Computed values

At the DFT-PBEsol level, BaPdO3 (P6_3mc, hexagonal) shows a calculated E_gap of 1.60 eV.
According to DFT-HSE06, SrCaCdP2 (Cmc21) has a calculated E_gap of 1.82 eV.
According to DD-RSH-CAM, Ba2Ag2Cu2Se3S (Cm, monoclinic) has a calculated E_gap of 2.30 eV.
According to DFT-HSE06, the (010) surface plane of Pd4Ag (Immm, orthorhombic) (film thickness 7.8 Å) has a calculated E_gap of 0.00 eV.
At the DFT-HSE06 level, a (001) film of ZrAuAl2 (about 13 Å thick (on the ordered crystal's own axes), with Ga for the outermost Al) shows a calculated E_gap of 0.00 eV.
At the DFT-HSE06 level, a (100) thin film of LaRhPdSbAs (thickness ≈ 9 Å, indices referred to the ordered cell) shows a calculated E_gap of 0.00 eV.
At the DFT-PBEsol level, a (001) thin film of PdNi (≈9-Å-thick layer, film plane {311} in the underlying cubic frame) shows a calculated E_gap of 0.00 eV.
According to DFT-r2SCAN, the (10-10) surface plane of Sc4PtNi2Au (R-3m, rhombohedral) (film thickness 3.9 Å) has a calculated E_gap of 0.00 eV.